{"compound": "Pd4GaBi5", "space_group": "C2/m", "method": "r2SCAN meta-GGA", "unscreened plasma energy of the conduction electrons [eV]": 4.11, "minimum unscreened plasma energy over polarizations [eV]": 2.98, "lowest volume plasmon energy E_p [eV]": 11.48, "LSPR quality factor −ε′/ε″ (λ = 633 nm)": 0.33, "solar absorptance of an opaque sample [%]": 37, "visible light transmittance of a 10 nm film [%]": 22}
{"compound": "NaTl2USe4", "space_group": "P2/m", "method": "r²SCAN+rVV10", "n(Tl 6s) per atom summed over filled states": 1.9, "Tl 6s-band center vs. VBM (occupied states) [eV]": -4.45, "n(Tl 6p) per atom summed over filled states": 1.0, "n(U 6d) per atom summed over filled states": 2.6, "n(U 5f) per atom summed over filled states": 2.8, "U 5f-band center vs. VBM (occupied states) [eV]": -0.96}
{"compound": "uranyl metaborate (UB₂O₆)", "space_group": "C2/c", "method": "r²SCAN+rVV10", "density of states effective mass of holes [m₀]": 6.3, "300 K effective density of valence-band states N_V [cm^-3]": 3.9e+20, "splitting of the top two valence bands [eV]": 0.00}
{"compound": "Li₂ZnW₂O₈", "space_group": "P1̄", "method": "r²SCAN shifted to the HSE06 gap", "index of refraction at 589 nm for light polarized 32° from the c-axis": 2.10, "refractive index at 589 nm for light polarized at 28° to a": 2.18, "principal refractive index at 589 nm (59° from b)": 2.21}
{"compound": "ScAg₂Bi", "space_group": "P4/mmm", "method": "r2SCAN meta-GGA", "calculated band gap with SOC [eV]": 0.00}
{"compound": "ErNi₄P₂", "space_group": "P4₂/mnm", "method": "r2SCAN meta-GGA", "remark": "metallic, and in good metals electrons carry most of the heat", "κ_e at 300 K (Wiedemann–Franz, PBEsol) [W/(m·K)]": 18, "bulk/shear modulus ratio": 2.20, "longitudinal elastic wave velocity (v_l) [km/s]": 5.85, "shear-wave speed c_s [km/s]": 3.11, "average sound speed v_avg [km/s]": 3.48, "Debye temperature (Θ_D) [K]": 446, "lower limit of lattice thermal conductivity [W/(m·K)]": 1.2}
{"compound": "YAg₃F₇", "space_group": "Cm", "method": "r2SCAN meta-GGA", "formation energy from the elements [eV atom⁻¹]": -2.35}
{"compound": "Y₂Ir₂Zn₁₅", "space_group": "R3̄m", "method": "r2SCAN meta-GGA", "worst-axis ρ_0λ [×10⁻¹⁶ Ω m²]": 24.4}
{"compound": "Yb(HF)(BF₄)₂F", "space_group": "P2₁/m", "method": "r2SCAN meta-GGA", "⟨q_Bader⟩(Yb) [e]": 2.44, "⟨q_Bader⟩(B) [e]": 2.53, "⟨q_Bader⟩(H) [e]": 0.76, "⟨q_Bader⟩(F) [e]": -0.83}
{"compound": "NaBiCdO4", "space_group": "Imma", "method": "HSE06 hybrid DFT", "calculated electronic band gap [eV]": 1.88}
{"compound": "uranium beryllide (UBe₁₃)", "space_group": "Fm3̄c", "method": "r2SCAN meta-GGA", "principal component of the electric field gradient at the uranium site [×10²¹ V/m²]": 0.00}
{"compound": "C₁₆H₈Br₂O₄", "space_group": "C2/c", "method": "r²SCAN+rVV10 shifted to the HSE06 gap", "long-wavelength refractive index": 1.82, "electronic dielectric constant": 3.31, "optical constant n at 589 nm": 1.87, "long-wavelength Δn": 0.384, "birefringence at 589 nm": 0.429, "Abbe no.": 24}